{"compound": "O vacancy decorated with 2 H atoms near the amorphous La2O3/amorphous SiO2 interface", "system": "distance from interface 1 into the amorphous La2O3: 0.5 Å", "method": "HSE06", "remark": "one site in one model; a nearby site is lower; a lower state of another sort isn't counted; includes a wider rearrangement of the stack; a lower structure may be missing; the passivant doesn't stay bonded at the defect; binding against interstitial H probably comes from the glass's unlike sites, not an attraction; an unsure charge correction; not checked against measurements", "binding energy (positive if bound) relative to 2 separate atoms of interstitial H 3.5 Å into the amorphous SiO2 (Fermi level at mid-gap of amorphous La2O3) [eV]": 0.92}